Relaxed structures from a DFT study of the aqueous cleavage of the Si-C bond of SiF3-C2H5 (a cluster model of a low-k film, as made or after a plasma) by HF2⁻; 3 further explicit waters

They can include metastable forms and fragments. Learned potentials proposed many of the starting structures.

The reactants' complex (2 C, 5 F, 12 H, 3 O and 1 Si atoms, charge -1, singlet), relaxed in B3LYP-D4 in a continuum of water:
23
pbc="F F F"
C -0.231 0.108 -2.212
C 0.728 0.132 -1.008
Si 1.785 -1.348 -0.878
F 2.72 -1.509 -2.175
F 2.82 -1.335 0.339
F 0.999 -2.739 -0.81
F -1.912 -1.602 0.979
F 0.196 -1.549 1.855
O -0.861 2.552 1.486
O -2.719 0.832 0.253
O 1.136 0.847 2.518
H -0.941 -0.731 -2.144
H 0.31 0.016 -3.166
H -0.817 1.04 -2.249
H 1.409 0.999 -1.065
H 0.173 0.237 -0.065
H 0.809 -0.053 2.272
H -0.157 1.961 1.834
H -0.864 -1.578 1.412
H -2.599 0.889 -0.706
H -2.431 -0.083 0.49
H -1.499 1.948 1.045
H 1.944 0.966 1.997

The products' complex (2 C, 5 F, 12 H, 3 O and 1 Si atoms, charge -1, singlet), relaxed in B3LYP-D4 in a continuum of water:
23
pbc="F F F"
C -0.388 2.298 0.353
C -1.513 1.28 0.526
Si 0.688 -0.506 -2.482
F 1.63 -1.242 -3.602
F -0.623 -1.443 -2.973
F -0.099 0.845 -2.966
F 2.006 0.439 -2.004
F -1.064 -2.571 0.123
O 1.905 -0.416 1.219
O 0.533 -1.122 -0.94
O -0.014 -1.828 2.609
H -0.088 2.734 1.32
H 0.507 1.837 -0.093
H -0.692 3.129 -0.305
H -2.411 1.742 0.967
H -1.808 0.839 -0.44
H -0.413 -1.968 -0.382
H 1.254 -0.85 1.824
H 1.807 0.534 1.383
H -1.208 0.451 1.184
H 1.134 -0.784 -0.215
H -0.499 -2.141 1.818
H -0.645 -1.257 3.074

An intermediate (2 C, 5 F, 12 H, 3 O and 1 Si atoms, charge -1, singlet), relaxed in B3LYP-D4 in a continuum of water:
23
pbc="F F F"
C -0.659 -2.019 -1.269
C -0.87 -1.262 0.045
Si 0.358 -1.485 1.438
F 1.764 -0.604 1.479
F -0.386 -0.177 2.343
F 0.045 -2.444 2.742
F 1.232 -2.77 0.744
F -1.683 2.442 -0.634
O 2.033 1.852 0.042
O -0.311 2.315 1.328
O 0.421 1.472 -2.191
H -1.446 -1.768 -2
H -0.678 -3.11 -1.124
H 0.311 -1.769 -1.729
H -1.857 -1.51 0.476
H -0.921 -0.178 -0.149
H -0.405 1.765 -1.753
H 2.151 0.976 0.451
H 1.56 1.669 -0.806
H -1.122 2.382 0.241
H 0.6 2.264 0.928
H 0.291 0.525 -2.354
H -0.425 1.433 1.754

An intermediate (2 C, 5 F, 12 H, 3 O and 1 Si atoms, charge -1, singlet), relaxed in B3LYP-D4 in a continuum of water:
23
pbc="F F F"
C 0.388 -3.377 1.103
C -0.027 -2.359 0.033
Si 0.84 -0.648 0.028
F 1.899 -0.925 1.345
F 1.555 1.009 -0.042
F -0.173 -0.109 -1.312
F 2.071 -1.098 -1.087
F -0.33 0.055 1.149
O -1.363 2.444 1.583
O -0.993 2.165 -2.368
O 0.214 3.096 -0.318
H 0.218 -2.99 2.122
H -0.173 -4.325 1.02
H 1.459 -3.629 1.034
H 0.119 -2.811 -0.965
H -1.116 -2.185 0.109
H -0.706 1.256 -2.101
H -0.288 2.876 -1.188
H -1.073 1.502 1.489
H -0.566 2.337 -3.222
H -2.304 2.452 1.349
H -0.476 2.979 0.437
H 0.825 2.285 -0.197
